{"compound": "ordered MgGe₀.₅Si₀.₅O₃", "space_group": "No. 146", "method": "DFT (PBE)", "average electron effective mass [m_e]": 0.37}
{"compound": "ZnSiO₃ (zinc metasilicate)", "space_group": "No. 8", "method": "PBE+D4", "average electron effective mass [m_e]": 0.31}
{"compound": "InAlN2", "space_group": "P-6m2", "method": "DFT (PBE)", "average electron effective mass [m_e]": 0.16}
{"compound": "ordered InSe₀.₅S₀.₅", "space_group": "No. 164", "method": "PBE+D3", "average electron effective mass [m_e]": 0.09}
{"compound": "ordered HfS₀.₅Se₁.₅", "space_group": "No. 8", "method": "DFT (PBE)", "remark": "doubtful", "average electron effective mass [m_e]": 0.45}
{"compound": "Hf₂ZrSiO₈", "space_group": "No. 119", "system": "-1.5% equibiaxial strain in (001)", "method": "r2SCAN meta-GGA", "average electron effective mass [m_e]": 0.60}
{"compound": "ordered PbZr₀.₅Ti₀.₅O₃", "space_group": "No. 87", "system": "+3% equibiaxial strain in (001)", "method": "mBJ", "remark": "doubtful", "average electron effective mass [m_e]": 1.01}
{"compound": "YPb₂BiO₆", "space_group": "No. 225", "method": "LAK", "average electron effective mass [m_e]": 0.35}
{"compound": "α-NaAlO2", "space_group": "R-3m", "method": "PBE+D3(BJ)", "average electron effective mass [m_e]": 0.39}
{"compound": "Ge₄N₄OS", "space_group": "No. 8", "system": "-2% [010] uniaxial strain", "method": "PBE+D3", "average electron effective mass [m_e]": 0.30}
{"compound": "ordered Mg₀.₂₅Zn₀.₇₅O", "space_group": "No. 156", "method": "DFT (PBE)", "average electron effective mass [m_e]": 0.20}
{"compound": "Ca2BiTaO6", "space_group": "I4/m", "method": "optB88-vdW", "average electron effective mass [m_e]": 0.61}
{"compound": "antiperovskite Ca₃NBi", "method": "DFT (PBEsol)", "average electron effective mass [m_e]": 0.13}
{"compound": "ordered Hf₀.₂₅Ti₀.₇₅O₂", "space_group": "No. 10", "method": "DFT (PBEsol)", "remark": "doubtful", "average electron effective mass [m_e]": 0.87}
{"compound": "PbZn₅STe₅", "space_group": "No. 156", "method": "r2SCAN meta-GGA", "average electron effective mass [m_e]": 0.75}
{"compound": "SnPtS4", "space_group": "P3m1", "system": "+0.8% biaxial strain in the (0001) plane", "method": "WC", "average electron effective mass [m_e]": 0.54}
{"compound": "LaBiLu₂O₆", "space_group": "No. 6", "method": "PW91", "remark": "doubtful", "average electron effective mass [m_e]": 1.78}
{"compound": "ordered W₀.₂₅Mo₀.₇₅S₂", "space_group": "No. 25", "system": "-1.2% equibiaxial strain in (010)", "method": "GFN1-xTB (tight binding)", "remark": "doubtful: it relaxed to a cell whose proportions differ from the given one's by over 8%", "average electron effective mass [m_e]": 0.89}
{"compound": "Al₆As₂PSb₃", "space_group": "No. 8", "method": "DFT (PBEsol)", "average electron effective mass [m_e]": 0.12}
{"compound": "MgZn₅O₆", "space_group": "No. 156", "system": "-2% equibiaxial strain in (0001)", "method": "DFT (PBE)", "average electron effective mass [m_e]": 0.21}
{"compound": "ordered Hf₀.₂₅Zr₀.₅Ti₀.₂₅O₂", "space_group": "No. 82", "system": "uniaxial [001] strain of +3%, laterally clamped", "method": "revTPSS", "average electron effective mass [m_e]": 2.88}
{"compound": "cubic calcium titanate", "space_group": "No. 221", "method": "DFT (PBE)", "average electron effective mass [m_e]": 0.55}
{"compound": "La₂Y₂Lu₂O₉", "space_group": "No. 156", "system": "+1.2% [0001] uniaxial strain", "method": "r2SCAN meta-GGA", "average electron effective mass [m_e]": 1.92}
{"compound": "ScInYN₃", "space_group": "No. 164", "system": "+0.75% equibiaxial strain in (0001)", "method": "DFT (PBE)", "average electron effective mass [m_e]": 0.36}